Q: What does PET-OMat-S (machine-learned potential) give for Co₃Ga₂Al₂ (space group R3̄m, No. 166)?
A: The elastic constant C44 is 61.74 GPa, the Poisson's ratio (Hill average) is 0.276, the longitudinal speed of sound in a polycrystal is 5.995 km/s, the transverse speed of sound in a polycrystal is 3.333 km/s and the elastic Debye temperature is 468.9 K.